DFT results

compound & symmetry & theory & calculated bandgap [eV] \\
\hline
CoTcO5 & C2/c & hybrid DFT (HSE06) & 2.59 \\
CuMnCrO$_{4}$ & Imma & hybrid DFT (HSE06) & 0.24 \\